formula, space group, functional, enthalpy of formation [eV/atom], measured
Ca4TiSn3Si4O20, "P-1, #2", DFT (r2SCAN), -2.89, -
C16H18O2, "Fdd2, #43", r2SCAN+rVV10, -0.14, -
TiRhSn, "P63/mmc, #194", DFT (r2SCAN), -0.63, -
Ca2TiNi3As4, "P-4m2, #115", DFT (r2SCAN), -0.81, -
Hf3TiIn, "Cmcm, #63", DFT (r2SCAN), -0.10, -
Mn3OF5, C2/m, r2SCAN+U, -2.73, -
Ag3Mn3VS8, "R-3m, #166", DFT (r2SCAN), -0.69, -
PaIrSi2, "Cmcm, #63", DFT (r2SCAN), -0.90, -
Ag12TeO7, R-3, DFT (r2SCAN), -0.28, -
MnPd8Al2, C2/m, DFT (r2SCAN), -0.57, -
LaAg5, "P6/mmm, #191", DFT (r2SCAN), -0.11, -
YTi2Pt2In3, "Amm2, #38", DFT (r2SCAN), -0.70, -
Ca2Pb, Pnma, DFT (r2SCAN), -0.72, formation enthalpy -212 kJ/mol (298 K)
Rb5AmO4, Pmmn, r2SCAN+rVV10, -1.71, -
CaNiSc4O8, "R3m, #160", r2SCAN+U, -3.39, -
RaB2C2, I4/mcm, DFT (r2SCAN), -0.19, -
ErPt2Si, "Pnma, #62", DFT (r2SCAN), -1.28, -
Sr3Mg2Zn2, "Pbcm, #57", DFT (r2SCAN), -0.12, -
C16H13NO6W, P-1, r2SCAN+rVV10, -0.22, -
Ti2CoZn, "P4/mmm, #123", DFT (r2SCAN), -0.30, -
Sc6SiTe3S2, "C2/m, #12", DFT (r2SCAN), -1.52, -
KLiUSe3, "P21/m, #11", r2SCAN+rVV10, -1.53, -
Ti2VMo6, C2/m, DFT (r2SCAN), -0.12, -
AgMnP2O7, P21/c, r2SCAN+U, -2.11, -
Y5TiP6, "C2/m, #12", DFT (r2SCAN), -1.71, -
Pt4AuZn, "P4/mmm, #123", DFT (r2SCAN), -0.19, -
C10H10Br8N2Sn, P-1, r2SCAN+rVV10, -0.22, -
Ta5Mn24, "I-43m, #217", DFT (r2SCAN), 0.01, -
Sn3TeSe6, "P21/m, #11", r2SCAN+rVV10, -0.29, -
Cr2RhN, "R3m, #160", DFT (r2SCAN), -0.39, -
K2Ni(CO3)(PO4), "P21/m, #11", r2SCAN+U, -1.94, -
La6Bi2ON, "Fm-3m, #225", r2SCAN+rVV10, -1.46, -